Computed values

## Zn6Se3Te2S [P1]
HSEsol results
remark: doubtful: it includes the strain energy of another functional's geometry
Zn2SeTe–Zn2SeS mixing energy (P2 endmembers as reference): 12.09 meV atom⁻¹